Simulation summary

According to r2SCAN+rVV10, AgInGeSe4 (No. 82) has a vibrational free energy (50 K) of 25 meV/atom, a vibrational free energy (100 K) of 19 meV/atom, a vibrational free energy (200 K) of -6 meV/atom, a vibrational free energy (298 K) of -43 meV/atom, a vibrational free energy (600 K) of -197 meV/atom and a vibrational free energy (1000 K) of -462 meV/atom. According to r2SCAN+rVV10, LiBrO4·3H2O (No. 186) has a vibrational free energy (50 K) of 168 meV/atom, a vibrational free energy (100 K) of 167 meV/atom, a vibrational free energy (200 K) of 159 meV/atom, a vibrational free energy (298 K) of 146 meV/atom, a vibrational free energy (600 K) of 76 meV/atom and a vibrational free energy (1000 K) of -61 meV/atom. According to r2SCAN+rVV10, Zn(AsF6)2 (No. 2) has a vibrational free energy (50 K) of 64 meV/atom, a vibrational free energy (100 K) of 62 meV/atom, a vibrational free energy (200 K) of 51 meV/atom, a vibrational free energy (298 K) of 32 meV/atom, a vibrational free energy (600 K) of -61 meV/atom and a vibrational free energy (1000 K) of -240 meV/atom. According to r2SCAN+U, Sr3AcFe2O8 (Amm2) has a vibrational free energy (50 K) of 51 meV/atom, a vibrational free energy (100 K) of 49 meV/atom, a vibrational free energy (200 K) of 37 meV/atom, a vibrational free energy (298 K) of 17 meV/atom, a vibrational free energy (600 K) of -85 meV/atom and a vibrational free energy (1000 K) of -278 meV/atom. At the r2SCAN+U level, Co3(BO3)2 (No. 18) shows a vibrational free energy (50 K) of 91 meV/atom, a vibrational free energy (100 K) of 90 meV/atom, a vibrational free energy (200 K) of 83 meV/atom, a vibrational free energy (298 K) of 70 meV/atom, a vibrational free energy (600 K) of -2 meV/atom and a vibrational free energy (1000 K) of -149 meV/atom. At the r2SCAN meta-GGA level, LiHC2O2 (No. 2) shows a vibrational free energy (50 K) of 150 meV/atom, a vibrational free energy (100 K) of 149 meV/atom, a vibrational free energy (200 K) of 143 meV/atom, a vibrational free energy (298 K) of 132 meV/atom, a vibrational free energy (600 K) of 74 meV/atom and a vibrational free energy (1000 K) of -46 meV/atom. According to r2SCAN meta-GGA, NaMnSb (No. 129) has a vibrational free energy (50 K) of 24 meV/atom, a vibrational free energy (100 K) of 19 meV/atom, a vibrational free energy (200 K) of -5 meV/atom, a vibrational free energy (298 K) of -39 meV/atom, a vibrational free energy (600 K) of -190 meV/atom and a vibrational free energy (1000 K) of -449 meV/atom. According to r2SCAN+U, Zn3CoO4 (No. 31) has a vibrational free energy (50 K) of 59 meV/atom, a vibrational free energy (100 K) of 57 meV/atom, a vibrational free energy (200 K) of 46 meV/atom, a vibrational free energy (298 K) of 27 meV/atom, a vibrational free energy (600 K) of -68 meV/atom and a vibrational free energy (1000 K) of -250 meV/atom. According to r2SCAN+U, Ba2NiIrO6 (No. 225) has a vibrational free energy (50 K) of 55 meV/atom, a vibrational free energy (100 K) of 53 meV/atom, a vibrational free energy (200 K) of 42 meV/atom, a vibrational free energy (298 K) of 22 meV/atom, a vibrational free energy (600 K) of -78 meV/atom and a vibrational free energy (1000 K) of -267 meV/atom. At the r2SCAN meta-GGA level, Mn6FeCo (No. 123) shows a vibrational free energy (50 K) of 37 meV/atom, a vibrational free energy (100 K) of 35 meV/atom, a vibrational free energy (200 K) of 21 meV/atom, a vibrational free energy (298 K) of -4 meV/atom, a vibrational free energy (600 K) of -121 meV/atom and a vibrational free energy (1000 K) of -335 meV/atom. At the r2SCAN+rVV10 level, CrAsS3 (No. 62) shows a vibrational free energy (50 K) of 43 meV/atom, a vibrational free energy (100 K) of 40 meV/atom, a vibrational free energy (200 K) of 27 meV/atom, a vibrational free energy (298 K) of 3 meV/atom, a vibrational free energy (600 K) of -109 meV/atom and a vibrational free energy (1000 K) of -316 meV/atom. According to r2SCAN+rVV10, Na6CaI8 (No. 225) has a vibrational free energy (50 K) of 16 meV/atom, a vibrational free energy (100 K) of 8 meV/atom, a vibrational free energy (200 K) of -24 meV/atom, a vibrational free energy (298 K) of -67 meV/atom, a vibrational free energy (600 K) of -245 meV/atom and a vibrational free energy (1000 K) of -542 meV/atom. At the r2SCAN meta-GGA level, Ca2HfO4 (No. 55) shows a vibrational free energy (50 K) of 61 meV/atom, a vibrational free energy (100 K) of 59 meV/atom, a vibrational free energy (200 K) of 51 meV/atom, a vibrational free energy (298 K) of 34 meV/atom, a vibrational free energy (600 K) of -53 meV/atom and a vibrational free energy (1000 K) of -226 meV/atom. At the r2SCAN+rVV10 level, Tb(OH)2Cl (No. 11) shows a vibrational free energy (50 K) of 138 meV/atom, a vibrational free energy (100 K) of 136 meV/atom, a vibrational free energy (200 K) of 127 meV/atom, a vibrational free energy (298 K) of 111 meV/atom, a vibrational free energy (600 K) of 32 meV/atom and a vibrational free energy (1000 K) of -121 meV/atom. At the r2SCAN meta-GGA level, rhombohedral LaAlO3 (R-3c) shows a vibrational free energy (50 K) of 69 meV/atom, a vibrational free energy (100 K) of 68 meV/atom, a vibrational free energy (200 K) of 60 meV/atom, a vibrational free energy (298 K) of 45 meV/atom, a vibrational free energy (600 K) of -36 meV/atom and a vibrational free energy (1000 K) of -199 meV/atom. At the r2SCAN+U level, infinite-layer SrFeO2 (No. 123) shows a vibrational free energy (50 K) of 49 meV/atom, a vibrational free energy (100 K) of 47 meV/atom, a vibrational free energy (200 K) of 36 meV/atom, a vibrational free energy (298 K) of 15 meV/atom, a vibrational free energy (600 K) of -89 meV/atom and a vibrational free energy (1000 K) of -283 meV/atom.